Computed values

Task: estimate the PBEsol result for KAlSi [P63/mmc, #194].
Answer: Θ_D (elastic) 390.5 K

Q: What does PET-MAD-S 1.6+D3(BJ) (machine-learned potential) give for Cs3GaF6 [P-1, #2]?
A: The Θ_D (elastic) is 141.0 K.

Q: What does PBEsol give for CsSiH2 [C2, #5]?
A: The Θ_D (elastic) is 107.9 K.

Task: estimate the PET-OMAD-S (machine-learned potential) result for B4PAsSb2 [Amm2, #38].
Answer: Θ_D (elastic) 531.1 K